First-principles data

When CoThN (P4/nmm) is calculated with r2SCAN, the net moment is 0.0 μB/atom.